Calculated properties

Mg2GaAl3O8 (C2/m) was studied in PBE0@PBE, where its calculated widest gap near the Fermi level equals 6.273 eV and its calculated gap between filled and empty levels equals 6.273 eV.

A neutral nitrogen vacancy (VN) (next to 4 Ga) in ordered Ga0.75Al0.25N (Amm2) (cell size N_atoms = 32) was studied in PBEsol (remark: doubtful), where its calculated widest gap near the Fermi level equals 2.135 eV. Experimentally, Ga0.75Al0.25N (alloy) has an optical gap of 4.2 eV (film, nanostructure, 10 K, approximate absorption edge, waveguide layer in GaN quantum dot heterostructure, photoluminescence excitation).

Within HSEsol, Si substituting for Sb (5-fold site) in Sb2SSeI2 (Pmn21) (1 in 8) (remark: doubtful) is found to have a calculated widest gap near the Fermi level of 0.881 eV.

A gold-on-zinc substitution (AuZn) (site 3 of 6) in Zn6S4SeTe (P3m1) (1 out of 18) was studied in PBE, where its calculated widest gap near the Fermi level equals 0.493 eV and its calculated gap between filled and empty levels equals 0.000 eV.